First-principles data

the reaction Ir(EtCp)(chd)* → Ir(EtCp)* + chd* on Ir(111) precovered with 3.7 NH per nm², 1.61 nm² cell, chd: 1,3-cyclohexadiene
functional: harmonic transition-state theory on rev-vdW-DF2
remark: this method missed its lab check on clean surfaces' barriers; the layer has a lower arrangement that the search missed; the search may have missed a lower arrangement of the layer; DFT didn't follow the whole path; may be too fast, as any rise to the separated fragments isn't counted
log10 of the rate constant of the forward reaction in s⁻¹ at 200 °C: -2.6
log10 of the rate constant of the forward reaction in s⁻¹ at 300 °C: 0.3
log10 of the rate constant of the forward reaction in s⁻¹ at 400 °C: 2.3
log10(sr) at 300 °C, with sr the reactive sticking coefficient without blocking by the layer: -9.8

Si2H6(ads) → SiH3SiH2(ads) + H(ads) on Mo(321) at a F precoverage of 10.8 nm⁻², 1.11 nm² cell
functional: harmonic transition-state theory on optB88-vdW//rev-vdW-DF2
remark: the same calculation in rev-vdW-DF2 missed its lab check on clean surfaces' barriers; an adsorbate has partly split; an adsorbed state may be short-lived; it may split as it lands; the saddle is mainly another motion than the bond's breaking
log10 of the rate constant of the forward reaction in s⁻¹ at 200 °C: 12.3
log10 of the rate constant of the forward reaction in s⁻¹ at 300 °C: 12.5
log10 of the rate constant of the forward reaction in s⁻¹ at 400 °C: 12.7

the reaction HCOOH* → COOH* + H* on Rh(111) precovered with 1.9 (Cp) per nm², 1.57 nm² cell
functional: harmonic transition-state theory on r²SCAN+rVV10//rev-vdW-DF2
remark: the same calculation in rev-vdW-DF2 missed its lab check on clean surfaces' barriers; an adsorbed state may be short-lived; the slab's lower magnetic state isn't used
log10 of the rate constant of the forward reaction in s⁻¹ at 200 °C: 9.4
log10 of the rate constant of the forward reaction in s⁻¹ at 300 °C: 10.0
log10 of the rate constant of the forward reaction in s⁻¹ at 400 °C: 10.4

the reaction O3* → O2* + O* on Ru(10-15) precovered with 1.2 dmpd per nm², 1.69 nm² cell, dmpd: 2,4-dimethylpentadienyl
functional: harmonic transition-state theory on RPBE//rev-vdW-DF2
remark: an adsorbed state may be short-lived; it may split as it lands; no saddle was found on the path
log10 of the rate constant of the forward reaction in s⁻¹ at 200 °C: 13.0
log10 of the rate constant of the forward reaction in s⁻¹ at 300 °C: 13.1
log10 of the rate constant of the forward reaction in s⁻¹ at 400 °C: 13.1
log10 kb (s⁻¹ per site, unit coverages) at 300 °C: -15.1

splitting of surface-bound CH3CHCH3 into surface-bound CH3CHCH2 and one hydrogen adatom on the silicon/titanium-terminated (131) face of C54 TiSi2 (a-axis shortest, c-axis longest)
functional: harmonic transition-state theory on optB88-vdW//rev-vdW-DF2
remark: the same calculation in rev-vdW-DF2 missed its lab check on barriers
log10 of the rate constant of the forward reaction in s⁻¹ at 200 °C: 7.5
log10 of the rate constant of the forward reaction in s⁻¹ at 300 °C: 8.6
log10 of the rate constant of the forward reaction in s⁻¹ at 400 °C: 9.4
log10 kb (s⁻¹ per site, unit coverages) at 300 °C: 9.5

CH3C(O)CHC(CH2)O* dissociating to CH3CCHC(CH2)O* + O* on Al/Cu-terminated θ-CuAl2(101)
functional: harmonic transition-state theory on RPBE//rev-vdW-DF2
log10 of the rate constant of the forward reaction in s⁻¹ at 200 °C: 2.5
log10 of the rate constant of the forward reaction in s⁻¹ at 300 °C: 4.2
log10 of the rate constant of the forward reaction in s⁻¹ at 400 °C: 5.5
log10 kb (s⁻¹ per site, unit coverages) at 300 °C: -0.4

dissociation of adsorbed CHCCHCHO into adsorbed CHCHCCH and O on Pt(111)
functional: harmonic transition-state theory on RPBE//rev-vdW-DF2
log10 of the rate constant of the forward reaction in s⁻¹ at 200 °C: -4.7
log10 of the rate constant of the forward reaction in s⁻¹ at 300 °C: -1.6
log10 of the rate constant of the forward reaction in s⁻¹ at 400 °C: 0.5
log10 kb (s⁻¹ per site, unit coverages) at 300 °C: 4.4

Al(CH3)2Cl(ad) → Al(CH3)2(ad) + Cl(ad) on Al/Ir-terminated IrAl(110) precovered with 3.9 × 10¹⁴ Al atoms/cm², 1.02 nm² cell
functional: harmonic transition-state theory on RPBE//rev-vdW-DF2
remark: it may split as it lands; may be too fast, as any rise to the separated fragments isn't counted
log10 of the rate constant of the forward reaction in s⁻¹ at 200 °C: 10.4
log10 of the rate constant of the forward reaction in s⁻¹ at 300 °C: 10.9
log10 of the rate constant of the forward reaction in s⁻¹ at 400 °C: 11.3

elementary step H2* → 2 H* on the Al/Rh-terminated (110) surface of RhAl bearing 8.9 preadsorbed CH3 per nm², 1.01 nm² cell
functional: harmonic transition-state theory on RPBE//rev-vdW-DF2
remark: getting through the layer probably has a higher barrier
log10 of the rate constant of the forward reaction in s⁻¹ at 200 °C: 6.1
log10 of the rate constant of the forward reaction in s⁻¹ at 300 °C: 6.8
log10 of the rate constant of the forward reaction in s⁻¹ at 400 °C: 7.2
log10 kb (s⁻¹ per site, unit coverages) at 300 °C: 10.8
log10(sr) at 300 °C, with sr the reactive sticking coefficient without blocking by the layer: -5.7

reaction Zr(CH3)2Cp2* → Zr(CH3)2(Cp)* + (Cp)* on Al-terminated D023-ZrAl3(110)
functional: harmonic transition-state theory on r²SCAN+rVV10//rev-vdW-DF2
remark: the same calculation in rev-vdW-DF2 missed its lab check on barriers; the barrier may be far too high, as the path may not begin at the reactant's lowest pose; the saddle is mainly another motion than the bond's breaking
log10 of the rate constant of the forward reaction in s⁻¹ at 200 °C: -2.0
log10 of the rate constant of the forward reaction in s⁻¹ at 300 °C: 0.6
log10 of the rate constant of the forward reaction in s⁻¹ at 400 °C: 2.4
log10 kb (s⁻¹ per site, unit coverages) at 300 °C: -6.9
log10 of the reaction probability per gas-surface collision at 300 °C: -10.8

cleavage of CH3C(CH)O* into CH2C(CH)O* and H* on Al/Cu-terminated η2-CuAl(001) (setting with b shortest and a longest)
functional: harmonic transition-state theory on optB88-vdW//rev-vdW-DF2
remark: the same calculation in rev-vdW-DF2 missed its lab check on barriers
log10 of the rate constant of the forward reaction in s⁻¹ at 200 °C: -0.8
log10 of the rate constant of the forward reaction in s⁻¹ at 300 °C: 1.4
log10 of the rate constant of the forward reaction in s⁻¹ at 400 °C: 3.0
log10 kb (s⁻¹ per site, unit coverages) at 300 °C: 3.9

reaction Co(acac)3* → Co(CH3C(O)CHC(CH2)O)(acac)2* + H* on Si-terminated CoSi2(111) precovered with 4.0 CH3 per nm², 1.49 nm² cell, acac: acetylacetonate
functional: harmonic transition-state theory on RPBE//rev-vdW-DF2
remark: may be too fast, as any rise to the separated fragments isn't counted; the reactant is unbound in this method, so this means little
log10 of the rate constant of the forward reaction in s⁻¹ at 200 °C: -8.6
log10 of the rate constant of the forward reaction in s⁻¹ at 300 °C: -4.9
log10 of the rate constant of the forward reaction in s⁻¹ at 400 °C: -2.3

reaction Co(iPr-dad)2* → Co(CH3CH(CH3)NCHCNCH(CH3)CH3)(iPr-dad)* + H* on Co/Si-terminated CoSi(100) precovered with 10.2 H per nm², 1.56 nm² cell, iPr-dad: 1,4-diisopropyl-1,4-diazabutadiene
functional: harmonic transition-state theory on r²SCAN+rVV10//rev-vdW-DF2
remark: the same calculation in rev-vdW-DF2 missed its lab check on clean surfaces' barriers; the energy of spin polarization is rev-vdW-DF2's; the slab's lower magnetic state isn't used; may be too fast, as any rise to the separated fragments isn't counted
log10 of the rate constant of the forward reaction in s⁻¹ at 200 °C: -3.6
log10 of the rate constant of the forward reaction in s⁻¹ at 300 °C: -0.8
log10 of the rate constant of the forward reaction in s⁻¹ at 400 °C: 1.2

Ta(CH3)3Cl2* → Ta(CH3)2Cl2* + CH3* on H-precovered, Al-terminated Al3Ta(110) (17.2 H/nm²), 1.4 nm² cell
functional: harmonic transition-state theory on optB88-vdW//rev-vdW-DF2
remark: the same calculation in rev-vdW-DF2 missed its lab check on clean surfaces' barriers; the surface itself rearranges; the layer rearranges into a higher form than its reference, and a lower one may exist; the search may have missed a lower arrangement of the layer; may include a further rebuilding of the surface; only an estimate, as no saddle converged; may be too fast, as any rise to the separated fragments isn't counted; DFT didn't follow the whole path
log10 of the rate constant of the forward reaction in s⁻¹ at 200 °C: 2.0
log10 of the rate constant of the forward reaction in s⁻¹ at 300 °C: 3.8
log10 of the rate constant of the forward reaction in s⁻¹ at 400 °C: 5.1

the reaction TaF* → Ta* + F* on Si-terminated TaSi2(10-12) precovered with 2.6 SiCl per nm², 1.53 nm² cell
functional: harmonic transition-state theory on r²SCAN+rVV10//rev-vdW-DF2
remark: the same calculation in rev-vdW-DF2 missed its lab check on clean surfaces' barriers
log10 of the rate constant of the forward reaction in s⁻¹ at 200 °C: -5.9
log10 of the rate constant of the forward reaction in s⁻¹ at 300 °C: -2.7
log10 of the rate constant of the forward reaction in s⁻¹ at 400 °C: -0.5
log10 kb (s⁻¹ per site, unit coverages) at 300 °C: 10.8

TiCl4 + SiH3 → TiCl3 + SiH3Cl reaction with all species adsorbed on Si/Ti-terminated Ti5Si3(0001)
functional: harmonic transition-state theory on optB88-vdW//rev-vdW-DF2
remark: the same calculation in rev-vdW-DF2 missed its lab check on barriers; the program warned about an electronic state; a much lower path may exist; only an estimate, as no saddle converged; further bonds break past the saddle
log10 of the site-normalized forward rate constant in s⁻¹ at unit coverages, 200 °C: -17.9
log10 of the site-normalized forward rate constant in s⁻¹ at unit coverages, 300 °C: -12.4
log10 of the site-normalized forward rate constant in s⁻¹ at unit coverages, 400 °C: -8.4
log10 kb (s⁻¹ per site, unit coverages) at 300 °C: -18.4

reaction SiH3N(CH3)2* → SiH2N(CH3)2* + H* on Si-terminated IrSi(011) (axes b < a < c) precovered with 2.5 CH2CHCH2 per nm², 1.57 nm² cell
functional: harmonic transition-state theory on optB88-vdW//rev-vdW-DF2
remark: the same calculation in rev-vdW-DF2 missed its lab check on clean surfaces' barriers; the layer rearranges into a higher form than its reference, and a lower one may exist; it may split as it lands; may be too fast, as any rise to the separated fragments isn't counted
log10 of the rate constant of the forward reaction in s⁻¹ at 200 °C: 10.9
log10 of the rate constant of the forward reaction in s⁻¹ at 300 °C: 11.1
log10 of the rate constant of the forward reaction in s⁻¹ at 400 °C: 11.3

CH3Br* → CH3* + Br* on the Si-terminated Mo5Si3(110) surface
functional: harmonic transition-state theory on r²SCAN+rVV10//rev-vdW-DF2
remark: the same calculation in rev-vdW-DF2 missed its lab check on barriers
log10 of the rate constant of the forward reaction in s⁻¹ at 200 °C: 11.8
log10 of the rate constant of the forward reaction in s⁻¹ at 300 °C: 12.2
log10 of the rate constant of the forward reaction in s⁻¹ at 400 °C: 12.5
log10 kb (s⁻¹ per site, unit coverages) at 300 °C: -4.1
log10 of the reaction probability per gas-surface collision at 300 °C: 0.0

surface step Al(CH3)3(ads) → Al(CH3)2(ads) + CH3(ads) on Al/Co-terminated CoAl(110) with a preadsorbed CH2CHCH2 coverage of 3.3 nm⁻², 0.91 nm² cell
functional: harmonic transition-state theory on optB88-vdW//rev-vdW-DF2
remark: the same calculation in rev-vdW-DF2 missed its lab check on clean surfaces' barriers; only an estimate, as no saddle converged; DFT didn't follow the whole path
log10 of the rate constant of the forward reaction in s⁻¹ at 200 °C: 6.4
log10 of the rate constant of the forward reaction in s⁻¹ at 300 °C: 7.4
log10 of the rate constant of the forward reaction in s⁻¹ at 400 °C: 8.1
log10 kb (s⁻¹ per site, unit coverages) at 300 °C: -2.4
log10(sr) at 300 °C, with sr the reactive sticking coefficient without blocking by the layer: -5.3

reaction cyclo[CH(SiCl3)CHCHCHCH]* → (Cp)* + SiCl3* on Si-terminated ZrSi2(021) (axes c < a < b)
functional: harmonic transition-state theory on r²SCAN+rVV10//rev-vdW-DF2
remark: the same calculation in rev-vdW-DF2 missed its lab check on barriers
log10 of the rate constant of the forward reaction in s⁻¹ at 200 °C: -7.3
log10 of the rate constant of the forward reaction in s⁻¹ at 300 °C: -3.5
log10 of the rate constant of the forward reaction in s⁻¹ at 400 °C: -0.8
log10 kb (s⁻¹ per site, unit coverages) at 300 °C: -8.5
log10 of the reaction probability per gas-surface collision at 300 °C: -8.3